Simulation summary

H-transfer step from adsorbed CH3C(CH)CH3 to the Ru(10-15) surface, CH3C(CH)CH3* → CH3C(C)CH3* + H* by harmonic transition-state theory on rev-vdW-DF2 (remark: this method missed its lab check on barriers) => log10 of the forward rate constant in s⁻¹ (200 °C) 10.8, log10 of the forward rate constant in s⁻¹ (300 °C) 11.2, log10 of the forward rate constant in s⁻¹ (400 °C) 11.5, log10 of the backward rate constant in s⁻¹ (300 °C, per site at unit coverages) 5.2